Computed values

Crystal; System; Method; Remark; E_rel of the parent crystal (reference: bulk monoclinic P21/c) [meV per cation]
unsupported (100) thin film of polar orthorhombic HfO₂ (space group Pmn21) with a thickness of 7 metal-atom layers; hkl relative to a 3.4 Å × 5.1 Å × 3.8 Å cell, unpassivated; r²SCAN on r²SCAN+rVV10 geometries; not checked against measurements; 125.0